First-principles data

gaseous RuF2(CO), name: carbonyldifluororuthenium by binary-encounter-Bethe (BEB) theory on G0W0 levels//ωB97X-D3(BJ) (remark: not checked against measurements) => peak total electron-impact ionization cross section 10.7 Å², electron energy at the peak of the ionization cross section 98 eV